DFT (PBEsol) gives α-GeTe (uniaxially strained by +1.5% along [11-20]) an E_strained − E_unstrained of 1.352 meV atom⁻¹ and a uniaxial normal stress (compression negative) of 1.143 GPa.

PET-OMAD-S (machine-learned potential) predicts that hexagonal Ru6MoW (P-6m2, no. 187) (uniaxial ε_[1-100] = -2.25%, ε_⊥ = 0) has an E_strained − E_unstrained of 11.01 meV atom⁻¹ and a uniaxial normal stress (compression negative) of -11.91 GPa.

PET-OMat-S+D3(BJ) (machine-learned potential) gives monoclinic Ga2In2AsSb3 (Cm, no. 8) (ε_biax = +1.5% in the (001) plane, all other strains zero) an E_strained − E_unstrained of 4.683 meV atom⁻¹ and an average of the two in-plane principal stresses (tension taken as positive) of 1.584 GPa.

DFT (PBE) gives rhombohedral SnSi5C6 (R3, no. 146) (uniaxially strained by -1.5% along [1-100]) an E_strained − E_unstrained of 3.441 meV atom⁻¹ and a uniaxial normal stress (compression negative) of -6.331 GPa.

DFT (LDA) gives tetragonal Hg2STe (P-4m2, no. 115) (uniaxially strained by +1.5% along [001]) an E_strained − E_unstrained of 0.529 meV atom⁻¹ and a uniaxial normal stress (compression negative) of 0.392 GPa.

PET-OMat-S (machine-learned potential) gives orthorhombic SnZnCTe (I212121, no. 24) (ε_biax = +2% in the (001) plane, all other strains zero) an E_strained − E_unstrained of 8.016 meV atom⁻¹ and an average of the two in-plane principal stresses (tension taken as positive) of 2.738 GPa.

SevenNet-l3i5+D3(BJ) (machine-learned potential) predicts that trigonal GaIn3Se4 (P3m1, no. 156) (uniaxially strained by +1% along [11-20]) has an E_strained − E_unstrained of 0.401 meV atom⁻¹ and a uniaxial normal stress (compression negative) of 0.446 GPa.

MACE-MPA-0 (machine-learned potential) gives tetragonal Co6NbTa (P4/mmm, no. 123) (under +1.5% shear between [110] and [001]) an E_strained − E_unstrained of 1.259 meV atom⁻¹ and a τ of 2.207 GPa.

PET-OMat-S (machine-learned potential) gives monoclinic PdCo (Pm, no. 6) (under +2.25% shear between [001] and [010]) an E_strained − E_unstrained of 1.165 meV atom⁻¹ and a τ of 1.225 GPa.

MACE-MPA-0 (machine-learned potential) gives rhombohedral Ru3Pt (R-3m, no. 166) (uniaxially strained by -4.5% along [1-100]) an E_strained − E_unstrained of 45.80 meV atom⁻¹ and a uniaxial normal stress (compression negative) of -22.37 GPa.

PET-OMAD-S (machine-learned potential) gives orthorhombic Al5GaAs6 (Pmm2, no. 25) (uniaxially strained by +1% along [010]) an E_strained − E_unstrained of 0.678 meV atom⁻¹ and a uniaxial normal stress (compression negative) of 0.949 GPa.

DFT (PBE) predicts that anti-CdCl2-type Cs2O (biaxially strained by -2.4% in the (0001) plane) has an E_strained − E_unstrained of 3.653 meV atom⁻¹ and an average of the two in-plane principal stresses (tension taken as positive) of -0.676 GPa.

DFT (PBE) gives BaSnHf2O6 (Amm2) (+1.5% uniaxial strain along [100], other dimensions held) (remark: doubtful) an E_strained − E_unstrained of 2.660 meV atom⁻¹.

DFT (PBEsol) predicts that tetragonal ZrGeO4 (I-4m2, no. 119) (biaxially strained by -1.5% in the (110) plane) has an E_strained − E_unstrained of 4.079 meV atom⁻¹ and an average of the two in-plane principal stresses (tension taken as positive) of -3.400 GPa.

DFT (PBE) gives monoclinic V3Bi3N8 (Pm, no. 6) (uniaxially strained by -0.8% along [100]) an E_strained − E_unstrained of 0.240 meV atom⁻¹ and a uniaxial normal stress (compression negative) of -0.527 GPa.

EAM (force field) predicts that α-W (biaxially strained by +1.5% in the (110) plane) has an E_strained − E_unstrained of 11.99 meV atom⁻¹ and an average of the two in-plane principal stresses (tension taken as positive) of 8.345 GPa.

GFN1-xTB (tight binding) gives alpha-Si3N4 (P31c) (-2.4% uniaxial strain along [11-20]) an E_strained − E_unstrained of 5.005 meV atom⁻¹ and a uniaxial normal stress (compression negative) of -5.771 GPa.

DFT (r2SCAN) predicts that B3 BeS (uniaxially strained by +1.5% along [001]) has an E_strained − E_unstrained of 1.257 meV atom⁻¹ and a uniaxial normal stress (compression negative) of 1.940 GPa.

MACE-MPA-0 (machine-learned potential) gives zinc-blende GaAs (F-43m) (-3% uniaxial strain along [001], other dimensions held) an E_strained − E_unstrained of 6.687 meV atom⁻¹ and a uniaxial normal stress (compression negative) of -3.091 GPa.

SCAN gives rhombohedral Mg2AsI (R3m, no. 160) (uniaxial ε_[11-20] = +3%, ε_⊥ = 0) an E_strained − E_unstrained of 5.155 meV atom⁻¹ and a uniaxial normal stress (compression negative) of 1.726 GPa.

GFN1-xTB (tight binding) gives zinc-blende SiGe (F-43m) (+3.6% biaxial strain in the (110) plane) an E_strained − E_unstrained of 26.03 meV atom⁻¹ and an average of the two in-plane principal stresses (tension taken as positive) of 4.686 GPa.

CHGNet 0.3.0 (machine-learned potential) predicts that InNb2C MAX phase (biaxially strained by +1.5% in the (11-20) plane) has an E_strained − E_unstrained of 2.340 meV atom⁻¹ and an average of the two in-plane principal stresses (tension taken as positive) of 1.533 GPa.

GFN1-xTB (tight binding) predicts that In2GaAlN4 (Cm) (+0.75% uniaxial strain along [100]) has an E_strained − E_unstrained of 0.320 meV atom⁻¹ and a uniaxial normal stress (compression negative) of 0.882 GPa.

DFT (PBE) gives monoclinic Zn4Se3Te (Cm, no. 8) (uniaxial ε_[010] = +3%, ε_⊥ = 0) an E_strained − E_unstrained of 5.847 meV atom⁻¹ and a uniaxial normal stress (compression negative) of 2.571 GPa.

PET-OMat-S (machine-learned potential) gives TaNbGa6 (P4/mmm) (+1.5% biaxial strain in the (001) plane) an E_strained − E_unstrained of 6.566 meV atom⁻¹ and an average of the two in-plane principal stresses (tension taken as positive) of 4.136 GPa.

rigid-ion Morse (force field) predicts that orthorhombic Zr2SrBaO6 (Amm2, no. 38) (biaxially strained by +1.5% in the (010) plane) (remark: doubtful) has an E_strained − E_unstrained of 6.657 meV atom⁻¹ and an average of the two in-plane principal stresses (tension taken as positive) of 4.750 GPa.

DFT (PBEsol) predicts that O3-type CoNaO2 (uniaxial ε_[0001] = -4.5%, ε_⊥ = 0) has an E_strained − E_unstrained of 14.84 meV atom⁻¹ and a uniaxial normal stress (compression negative) of -11.28 GPa.

rigid-ion Morse (force field) predicts that rhombohedral Ti2CoMgO6 (R3, no. 146) (uniaxially strained by +2.4% along [1-100]) has an E_strained − E_unstrained of 4.493 meV atom⁻¹ and a uniaxial normal stress (compression negative) of 5.576 GPa.

MACE-MPA-0 (machine-learned potential) predicts that tetragonal Co3Pt2Fe2 (I4/mmm, no. 139) (biaxially strained by +3% in the (100) plane) has an E_strained − E_unstrained of 26.88 meV atom⁻¹ and an average of the two in-plane principal stresses (tension taken as positive) of 10.74 GPa.

MACE-MPA-0 (machine-learned potential) gives rhombohedral MgAlInO4 (R3m, no. 160) (under +1.5% shear between [11-20] and [0001]) an E_strained − E_unstrained of 0.592 meV atom⁻¹ and a τ of 1.092 GPa.

CHGNet 0.3.0 (machine-learned potential) gives spinel-type AlFe2O4 (biaxially strained by +0.75% in the (111) plane) (remark: doubtful: the cells may differ in a second way, such as a distortion that only some of them made, so their differences needn't come from the stated change) an E_strained − E_unstrained of -7.128 meV atom⁻¹ and an average of the two in-plane principal stresses (tension taken as positive) of 0.151 GPa.

DFT (PBE) predicts that orthorhombic GaInAsSb (Pmm2, no. 25) (biaxially strained by +0.8% in the (100) plane) has an E_strained − E_unstrained of 1.277 meV atom⁻¹ and an average of the two in-plane principal stresses (tension taken as positive) of 0.774 GPa.